{"compound": "(111)-oriented polar orthorhombic ZrO2 (space group Pca2_1) between short-circuited (0001)-oriented ruthenium electrodes", "system": "6 cation planes thick, hcp Ru strained to fit the film, abrupt single-domain model, polarization counted from cubic fluorite, with 1 O added for each outermost cation at its top interface", "method": "RPBE on r²SCAN+rVV10 geometries", "remark": "not checked against measurements; such voltages were far off in lab checks, mostly with the wrong sign", "built-in voltage (top electron barrier minus bottom, at zero displacement field) [V]": 0.45}
{"compound": "a shorted capacitor of wurtzite Al0.67Sc0.33N (0001) between Pt(111) electrodes", "system": "8 cation planes thick, ordered alloy with zigzag chains of the rarer cation, fcc Pt strained to fit the film, abrupt single-domain model, with Ga in place of all the outermost cations at its top interface", "method": "r²SCAN+rVV10", "remark": "not checked against measurements; such voltages were far off in lab checks, mostly with the wrong sign", "built-in voltage (top electron barrier minus bottom, at zero displacement field) [V]": -0.04}
{"compound": "a shorted capacitor of polar (Pca21) Hf0.5Zr0.5O2 (001) between W(110) electrodes", "system": "8 cation planes thick, ordered alloy, bcc W strained to fit the film, abrupt single-domain model, polarization counted from cubic fluorite, with Nb in place of all the outermost cations and 1/2 O added for each outermost cation at its top interface", "method": "RPBE on r²SCAN+rVV10 geometries", "remark": "not checked against measurements; such voltages were far off in lab checks, mostly with the wrong sign", "built-in voltage (top electron barrier minus bottom, at zero displacement field) [V]": -0.07}
{"compound": "Rh(111)/Pca2_1-Hf0.5Zr0.5O2(111)/Rh(111) junction in short circuit", "system": "6 cation planes thick, ordered alloy, fcc Rh strained to fit the film, abrupt single-domain model, polarization counted from cubic fluorite, with 1/2 F added for each outermost cation at its top interface", "method": "LDA on r²SCAN+rVV10 geometries", "remark": "not checked against measurements; rough, as the potential in the film isn't linear; such voltages were far off in lab checks, mostly with the wrong sign", "built-in voltage (top electron barrier minus bottom, at zero displacement field) [V]": 0.06}
{"compound": "hexagonal wurtzite Al0.67Sc0.33N(0001) slab between the Ti-terminated (111) surfaces of two TiN electrodes shorted together", "system": "8 cation planes thick, ordered alloy with zigzag chains of the rarer cation, rock-salt TiN strained to fit the film, single domain, with Y in place of all the outermost cations at its top interface", "method": "PBEsol on r²SCAN+rVV10 geometries", "remark": "not checked against measurements; the electrode is strained by up to 5.6%; an interface reacted; carriers spilled into the film in r2SCAN+rVV10, so barriers and fields reflect a pinned band edge, not the interface; such voltages were far off in lab checks, mostly with the wrong sign", "built-in voltage (top electron barrier minus bottom, at zero displacement field) [V]": -0.97}
{"compound": "wurtzite Al0.67Sc0.33N(0001) film sandwiched between two Mo(110) electrodes under short-circuit boundary conditions", "system": "8 cation planes thick, ordered alloy with zigzag chains of the rarer cation, bcc Mo strained to fit the film, single domain, with Si in place of all the outermost cations at its top interface", "method": "LDA on r²SCAN+rVV10 geometries", "remark": "not checked against measurements; an interface reacted; such voltages were far off in lab checks, mostly with the wrong sign", "built-in voltage (top electron barrier minus bottom, at zero displacement field) [V]": 0.17}
{"compound": "a shorted capacitor of wurtzite AlN (0001) between Pt(111) electrodes", "system": "8 cation planes thick, fcc Pt strained to fit the film, abrupt single-domain model, with 1/3 H added for each outermost cation at its top interface", "method": "PBEsol on r²SCAN+rVV10 geometries", "remark": "not checked against measurements; an electrode reconstructed; such voltages were far off in lab checks, mostly with the wrong sign", "built-in voltage (top electron barrier minus bottom, at zero displacement field) [V]": -0.10}
{"compound": "a shorted capacitor of polar (Pca21) Hf0.5Zr0.5O2 (001) between Mo(110) electrodes", "system": "8 cation planes thick, ordered alloy, bcc Mo strained to fit the film, single domain, polarization counted from cubic fluorite, with Ge in place of all the outermost cations at its top interface", "method": "r²SCAN+rVV10", "remark": "not checked against measurements; an interface reacted; such voltages were far off in lab checks, mostly with the wrong sign", "built-in voltage (top electron barrier minus bottom, at zero displacement field) [V]": 0.49}
{"compound": "a shorted capacitor of polar (Pca21) HfO2 (001) between Ti-ended TiN(111) electrodes", "system": "8 cation planes thick, rock-salt TiN strained to fit the film, abrupt single-domain model, polarization counted from cubic fluorite, with 1/2 O removed and 1/2 N added for each outermost cation at its top interface", "method": "TASK on r²SCAN+rVV10 geometries", "remark": "not checked against measurements; a band edge is near the Fermi level in r2SCAN+rVV10, so carriers may spill into the film; electrons in the film probably pin an interface's barrier; such voltages were far off in lab checks, mostly with the wrong sign", "built-in voltage (top electron barrier minus bottom, at zero displacement field) [V]": -0.46}